Within rev-vdW-DF2, the reaction MoH(Cp)* → MoH* + (Cp)* on Mo(111) is found to have a Mo-C distance in the transition state (breaking bond) of 3.19 Å, a magnitude of the transition state's imaginary frequency (rigid slab) of 101 cm-1, a net Bader charge on the adsorbate in the transition state of -1.17 e and a zero-point correction to the forward barrier of -0.15 eV.